* HfZr3O8 [Amm2, no. 38], (001) in-plane biaxial strain of -1%: HSE06@PBE theoretical bandgap energy 6.26 eV